DFT results

| Compound | Case | Functional | Remark | Surface stress component parallel to the 5.13 Å lattice vector (positive = tensile) [N/m] | Surface stress τ transverse to the 5.13 Å unit-cell edge (τ > 0 tensile) [N/m] | abs. shear surface stress (along the 5.13 Å cell axis) [N/m] |
|---|---|---|---|---|---|---|
| a free-standing (001) film of 4 cation layers cut from monoclinic (P21/c) ZrO2 | bare | r2SCAN+rVV10 | not checked against measurements | 2.71 | 4.06 | 5.30 |